| compound | symmetry | case | theory | result |
|---|---|---|---|---|
| W6NbTa | P4/mmm | (001) biaxial strain, ε∥ = +3%, ε⊥ = 0 | DFT (r2SCAN) | average nearest-neighbour interatomic distance 2.825 Å; minimum first-shell coordination distance d_min of W 2.825 Å; d_max from W to its first coordination shell 2.826 Å |
| TlNa2PSe4 | I-42m | - | DFT (r2SCAN) | V/N 28 Å³/atom |